Simulation summary

the gas-phase addition MoO2Br2 + HCl → MoO(OH)Br2Cl was studied in ωB97X-D3(BJ), where its activation entropy at 298 K and 1 bar (from separated reactants, singlet path) equals -146.2 J/(mol K) and its zero-point contribution to the activation enthalpy (from separated reactants, singlet path) equals 0.6 kJ/mol. the surface reaction B2(ads) → 2 B(ads) on Si-terminated IrSi(011) (lattice constants b < a < c) was studied in optB88-vdW//rev-vdW-DF2 (remark: not checked against measurements), where its reaction energy (each species adsorbed separately) equals 0.84 eV. Within harmonic transition-state theory on RPBE//rev-vdW-DF2, the reaction SiCl4* → SiCl3* + Cl* on Si-terminated C49-TiSi2(021) (axes a < c < b) (remark: DFT didn't follow the whole path) is found to have a log10 of the backward rate constant in s⁻¹ (300 °C, per site at unit coverages) of -1.5 and a log10 of the reaction probability per collision from the gas (300 °C) of -14.1. a free-standing (101)-cut membrane of rutile-structured TiO2 (P42/mnm) comprising 6 cationic layers (2×1 cell of area 50 Å², 2 O on each side replaced one-for-one with NH) was studied in r2SCAN+rVV10 (remark: not checked against measurements), where its mean bond length in cation layer 1 (counted from the surface, mean of both faces) equals 1.909 Å, its mean bond length in cation layer 2 (counted from the surface, mean of both faces) equals 1.926 Å and its mean bond length in cation layer 3 (counted from the surface, mean of both faces) equals 1.947 Å. gaseous SiH2(SH) (name: dihydrido(sulfanyl)silicon) was studied in ωB97M-V without VV10//ωB97X-D3(BJ) (remark: not checked against measurements), where its mean static electronic polarizability equals 8.23 Å³. Within transition-state theory on r2SCAN+rVV10, isopropoxodimethylaluminium adsorbed on a full inhibitor layer of acetylacetone (enol) (bound by Hacac → C5H7O2* + ½ H2; 2.7 per nm²), less one molecule per cell, on bare Cu(111) surface (in-plane cell area 1.48 nm²) (remark: not checked against measurements; with estimated vibrations) is found to have a Arrhenius activation energy of molecular desorption (250 °C) of 1.84 eV, a log10 of the prefactor of molecular desorption in s⁻¹ (250 °C) of 18.8, a log10 of the rate constant of molecular desorption in s⁻¹ (150 °C) of -3.2, a log10 of the rate constant of molecular desorption in s⁻¹ (250 °C) of 1.1 and a log10 of the rate constant of molecular desorption in s⁻¹ (350 °C) of 3.9. The recoil ejection of Br from the surface of slab of Si(100)-(2×1) with each dimer atom capped by one H and 0.8 caps per nm² subsequently exchanged for Br (outermost Br atom with 1 Br-Si bond to the surface, 4.922 eV recoil along the outward surface normal, 1.18 nm² cell, 0 K, single trajectory) was studied in r2SCAN molecular dynamics, where its force pulling the Br back (at 16.19 fs) equals 2.15 eV/Å, its force pulling the Br back (at 33.79 fs) equals 2.12 eV/Å, its force pulling the Br back (at 53.59 fs) equals 1.86 eV/Å, its force pulling the Br back (at 77.79 fs) equals 1.40 eV/Å and its force pulling the Br back (at 110.79 fs) equals 0.51 eV/Å. Within DFT-HSE06, N on B's site next to interstitial H in h-BN (P63/mmc) (at the measured lattice, charge +1, C3v symmetry) is found to have a distance H···N (to the nearest acceptor that the defect's H faces) of 1.86 Å and a bond length N-H (at the defect) of 1.045 Å.